DFT results

Q: What does DFT-PBE give for a LaNiZnSi(100) slab (No. 65) (8.3 Å film)?
A: The calculated band gap is 0.00 eV.

Q: What does DFT-PBE give for a RhCo(11-20) slab (No. 187) (6.6 Å film)?
A: The work function is 4.42 eV.